* NiP [P63/mmc]: r2SCAN theoretical Eg 0.0 eV
* monoclinic lithium bichromate [P2₁/c, No. 14]: HSE06 theoretical Eg 3.9 eV
* Li3Cd4SbTe8 [P-4]: HSE06 theoretical Eg 0.4 eV
* trigonal PbSbTeSeI [P321, No. 150]: HSE06 theoretical Eg 1.0 eV